- Li₂In in Cmcm, at the r2SCAN equilibrium geometry, lattice constants ordered c < a < b: HSE06 + Boltzmann transport with a constant mean free path (remark: the same calculation in r2SCAN missed its lab check) apparent carrier density from the size of the mean Hall coefficient at 295 K 2.39 ×10²² cm⁻³, Hall mobility at 295 K per nm of mean free path 1.63 cm²/(V s)
- YIr2Si2 in P4/nmm, r2SCAN structure: LAK + Boltzmann transport with a constant mean free path (remark: the same calculation in r2SCAN missed its lab check; so anisotropic that a polycrystal's value can lie far from the mean) apparent carrier density from the size of the mean Hall coefficient at 295 K 2.25 ×10²² cm⁻³, Hall mobility at 295 K per nm of mean free path 1.76 cm²/(V s)
- SrZn5 in Pnma, r2SCAN structure, axes b < c < a: PBEsol + Boltzmann transport with a constant mean free path (remark: the same calculation in r2SCAN missed its lab check) apparent carrier density from the size of the mean Hall coefficient at 295 K 2.34 ×10²² cm⁻³, Hall mobility at 295 K per nm of mean free path 1.42 cm²/(V s)
- CaCu4In in F-43m, r2SCAN structure: HSE06 + Boltzmann transport with a constant mean free path (remark: the same calculation in r2SCAN missed its lab check; the mean Hall coefficient's sign depends on the scattering that is assumed) apparent carrier density from the size of the mean Hall coefficient at 295 K 5.69 ×10²² cm⁻³, Hall mobility at 295 K per nm of mean free path 0.963 cm²/(V s)
- Al3Ni in Pnma, r2SCAN structure, axes c < a < b: HSE06 + Boltzmann transport with a constant mean free path (remark: the same calculation in r2SCAN missed its lab check) apparent carrier density from the size of the mean Hall coefficient at 295 K 1.54 ×10²² cm⁻³, Hall mobility at 295 K per nm of mean free path 2.67 cm²/(V s)
- Mo3Re2C in P4132, r2SCAN structure: HSE06 + Boltzmann transport with a constant mean free path (remark: the same calculation in r2SCAN missed its lab check) apparent carrier density from the size of the mean Hall coefficient at 295 K 6.75 ×10²² cm⁻³, Hall mobility at 295 K per nm of mean free path 0.466 cm²/(V s)
- Pd₃Bi₂S₂ in C2/m, r²SCAN geometry, cell setting with c < b < a: r2SCAN + Boltzmann transport with a constant mean free path (remark: this method missed its lab check; the bands' parts of the mean Hall coefficient nearly cancel, so unequal scattering could change even its sign; so anisotropic that a polycrystal's value can lie far from the mean) apparent carrier density from the size of the mean Hall coefficient at 295 K 4.57 ×10²² cm⁻³, Hall mobility at 295 K per nm of mean free path 0.555 cm²/(V s)
- La2Zn5Sn in Cmcm, r2SCAN structure, axes a < c < b: LAK + Boltzmann transport with a constant mean free path (remark: the same calculation in r2SCAN missed its lab check; the mean Hall coefficient's sign depends on the scattering that is assumed; so anisotropic that a polycrystal's value can lie far from the mean) apparent carrier density from the size of the mean Hall coefficient at 295 K 16.7 ×10²² cm⁻³, Hall mobility at 295 K per nm of mean free path 0.135 cm²/(V s)
- Zr₂CuGe₄ in Cmcm, at the r2SCAN equilibrium geometry, lattice constants ordered c < a < b: HSE06 + Boltzmann transport with a constant mean free path (remark: the same calculation in r2SCAN missed its lab check; so anisotropic that a polycrystal's value can lie far from the mean) apparent carrier density from the size of the mean Hall coefficient at 295 K 0.736 ×10²² cm⁻³, Hall mobility at 295 K per nm of mean free path 3.67 cm²/(V s)
- Cu₃Sn in P6₃/mmc, geometry optimized at the r²SCAN level: LAK + Boltzmann transport with a constant mean free path (remark: the same calculation in r2SCAN missed its lab check) apparent carrier density from the size of the mean Hall coefficient at 295 K 3.75 ×10²² cm⁻³, Hall mobility at 295 K per nm of mean free path 1.69 cm²/(V s)
- Nb5Sb4 in I4/m, r2SCAN structure: PBEsol + Boltzmann transport with a constant mean free path (remark: the same calculation in r2SCAN missed its lab check) apparent carrier density from the size of the mean Hall coefficient at 295 K 1.34 ×10²² cm⁻³, Hall mobility at 295 K per nm of mean free path 1.93 cm²/(V s)
- MgPt₅P in P4/mmm, geometry optimized at the r²SCAN level: r2SCAN + Boltzmann transport with a constant mean free path (remark: this method missed its lab check) apparent carrier density from the size of the mean Hall coefficient at 295 K 1.46 ×10²² cm⁻³, Hall mobility at 295 K per nm of mean free path 2.82 cm²/(V s)
- 211 MAX phase Nb₂AlC, geometry optimized at the r²SCAN level: LAK + Boltzmann transport with a constant mean free path (remark: the same calculation in r2SCAN missed its lab check; so anisotropic that a polycrystal's value can lie far from the mean) apparent carrier density from the size of the mean Hall coefficient at 295 K 2.15 ×10²² cm⁻³, Hall mobility at 295 K per nm of mean free path 2.16 cm²/(V s)
- LaZn₅ in P6/mmm, geometry optimized at the r²SCAN level: PBEsol + Boltzmann transport with a constant mean free path (remark: the same calculation in r2SCAN missed its lab check) apparent carrier density from the size of the mean Hall coefficient at 295 K 3.27 ×10²² cm⁻³, Hall mobility at 295 K per nm of mean free path 1.14 cm²/(V s)
- Ti₂CS in P6₃/mmc, geometry optimized at the r²SCAN level: LAK + Boltzmann transport with a constant mean free path (remark: the same calculation in r2SCAN missed its lab check) apparent carrier density from the size of the mean Hall coefficient at 295 K 0.380 ×10²² cm⁻³, Hall mobility at 295 K per nm of mean free path 5.76 cm²/(V s)
- LaRhSi in P213, r2SCAN structure: r2SCAN + SOC + Boltzmann transport with a constant mean free path (remark: the same calculation in r2SCAN missed its lab check) apparent carrier density from the size of the mean Hall coefficient at 295 K 0.592 ×10²² cm⁻³, Hall mobility at 295 K per nm of mean free path 2.76 cm²/(V s)
- La₂NiGa₁₀ in I4/mmm, geometry optimized at the r²SCAN level: PBEsol + Boltzmann transport with a constant mean free path (remark: the same calculation in r2SCAN missed its lab check; so anisotropic that a polycrystal's value can lie far from the mean) apparent carrier density from the size of the mean Hall coefficient at 295 K 0.954 ×10²² cm⁻³, Hall mobility at 295 K per nm of mean free path 2.40 cm²/(V s)